Calculated properties

HfSi2 [Cmcm], free-standing 0.47 nm thick (110) film, 8 atomic layers, both faces Si-terminated and cut 0.38 Å above the next Si layer, 300 K, current along [001] by r²SCAN (remark: not checked against measurements) => ballistic conductance per width (Fermi level shifted by -0.2 eV) 3.71 G₀/nm, ballistic conductance per width (Fermi level shifted by -0.1 eV) 4.01 G₀/nm, ballistic conductance per width (Fermi level shifted by +0.1 eV) 4.74 G₀/nm, ballistic conductance per width (Fermi level shifted by +0.2 eV) 5.31 G₀/nm
an α-In2Se3-type monolayer of Al2O3, uniform polarization reversal at fixed lattice, starting with the fourfold metal below and sixfold above, s is the path length over all atoms by r²SCAN+rVV10 (remark: not checked against measurements) => height of the middle anion above the metals' mean at s = 1.89 Å 0.00 Å
N_Sc in ScSi(010) (Sc termination, depth 4.8 Å), axes c < a < b, N relaxes off the site by rev-vdW-DF2 (remark: run without spin, though it may be magnetic; metastable, as the impurity lies lower away from the site) => height of N above the clean surface's top atoms -4.09 Å, displacement of N from the lattice site 2.20 Å, distance from N to the nearest Si 1.85 Å, distance from N to the nearest Sc 2.08 Å, Bader charge of N -1.76 e, largest displacement of a host atom 0.44 Å
the reaction Si(CH3)3(OCH(CH2N(CH3)2)(CH3))* → Si(CH3)2(OCH(CH2N(CH3)2)(CH3))* + CH3* on Ni(111) by optB88-vdW//rev-vdW-DF2 (remark: the same calculation in rev-vdW-DF2 missed its lab check) => activation barrier from the adsorbed reactant 1.87 eV, energy of the transition state relative to the gas-phase reactant 0.22 eV
SiH3N(CH3)2* → SiH2N(CH3)2* + H* on Si/Ti-terminated Ti5Si3(0001) by harmonic transition-state theory on optB88-vdW//rev-vdW-DF2 (remark: the same calculation in rev-vdW-DF2 missed its lab check on barriers; the program warned about an electronic state; it probably has a faster way to split) => log10 of the forward rate constant in s⁻¹ (200 °C) 9.7, log10 of the forward rate constant in s⁻¹ (300 °C) 10.4, log10 of the forward rate constant in s⁻¹ (400 °C) 10.8, log10 of the backward rate constant in s⁻¹ (300 °C, per site at unit coverages) -0.2, log10 of the reaction probability per collision from the gas (300 °C) 0.0
α-cristobalite SiO2(101) with 4.9 single silanols per nm², band of the Si-O stretch of OH bonded to Si (mixed with the motion of the slab's own bonds; 2 modes per cell) at the reacting site after the step O-HfCl3* + tBuOH → O-HfCl2(OtBu)* + HCl (earlier: HfCl4 binds at O-H and loses Cl as HCl), 1.6 nm² cell by r²SCAN+rVV10 (remark: such values missed their lab check in r2SCAN+rVV10; the product may have lower forms) => harmonic wavenumber (intensity-weighted mean) 968 cm-1, harmonic wavenumber with D in place of H 961 cm-1
a shorted capacitor of wurtzite Zn0.67Mg0.33O (0001) between Ti-ended TiC(111) electrodes, 8 cation planes thick, ordered alloy with zigzag chains of the rarer cation, rock-salt TiC strained to fit the film, single domain by LDA on r²SCAN+rVV10 geometries (remark: the same calculation in HSE06 missed its lab check; the electrode is strained by up to 6.1%; an interface reacted; carriers spilled into the film in r2SCAN+rVV10, so barriers and fields reflect a pinned band edge, not the interface) => electron barrier (interface that the polarization points away from) -1.02 eV, electron barrier (interface that the polarization points toward) -0.05 eV, hole barrier (interface that the polarization points away from) 2.66 eV, hole barrier (interface that the polarization points toward) 1.69 eV
amorphous In-Ga-Zn oxide (In:Ga:Zn = 2:1:2), O atom (bonded to 1 In, 1 Ga and 2 Zn at 1.84 to 2.21 Å), defect-free, quenched sample 6 by HSE06 on r²SCAN geometries (remark: such values missed their lab check; a learned potential made the glass) => quadrupole coupling C_Q of ¹⁷O -2.48 MHz
a-InGaO (In:Ga = 1:5), O atom (bonded to 1 In and 2 Ga; 2.65 Å from the defect) (the lower in coupling of 2 such) at interstitial H (charge -1; as H on metal; nearest metals Ga at 1.6 Å, In at 2.0 Å, In at 3.3 Å, Ga at 3.4 Å and Ga at 3.5 Å) by LAK on r²SCAN geometries (remark: such values missed their lab check; a learned potential made the glass; usually not the lowest form at this charge; the sign means little, as η is near 1) => quadrupole coupling C_Q of ¹⁷O -4.09 MHz
polar orthorhombic (Pca21) Hf0.5Zr0.5O2 with Al on 6.25% of the cation sites and compensating vacancies on 1.56% of the O sites, (001) film at +1% biaxial strain, one quasi-random Hf15Zr15Al2O63 cell, lowest unconstrained path found for polarization reversal in 32 formula units by r²SCAN+rVV10 (remark: not checked against measurements; the path passes a structure below both polar states) => switching barrier 19.7 meV per formula unit
interstitial N at the coincidence interface of tetragonal MoSi2(110) with N-terminated wurtzite AlN(000-1), one solute atom per 0.71 nm², matched at 4:9 surface cells, rotated by 0.1°, AlN strained by -2.8% and -3.1% by r²SCAN (remark: not checked against measurements; an idealized interface, with no sites tried inside the AlN; on the faces it's nearly two separate defects; may depend strongly on the coverage; the conductor would break within itself first; the fracture surfaces are metastable) => free-surface segregation energy from an interstitial site in bulk MoSi2 (negative if bound) (solute on the MoSi2 fracture surface) -4.94 eV
tetragonal SrTiO3 [I4/mcm], Ir at the Ti position (Ir_{Ti}), charge +2, spin 3/2, about C1 symmetry, nucleus: Ir with 6 O at 1.89 to 1.92 Å, part of the defect and with the most spin by HSE06 (remark: transition-metal guests' couplings missed their lab check; much of the isotropic part may be the PAW potential's error; the PAW potential made test molecules' isotropic parts too large; some of the distortion may be the host's own; the orbital term is left out, and may be large; the isotropic part lacks core polarization; in a test radical the isotropic part was over 25% off the all-electron value) => isotropic ¹⁹³Ir hyperfine coupling a -74.7 MHz